At the a mean-field microkinetic model on r2SCAN+rVV10//rev-vdW-DF2 (worse than guessing on published processes) level, thermal ALD of Ru on Ru(10-15) from Ru(C2H5)Cp(CO)2, then O2 (doses: 10 Pa for 2 s then 100 Pa for 10 s, with 5 s purges) (remark: this model missed its lab check; every site acts as a step edge in the model; the precursor already loosens a ligand as it lands; the model has no sink for the precursor's carbon, so any that stays limits growth; saturation is unsure, as dense layers rebuild the surface) shows an ALD window lower temperature limit, 50–400 °C scan of 200 °C.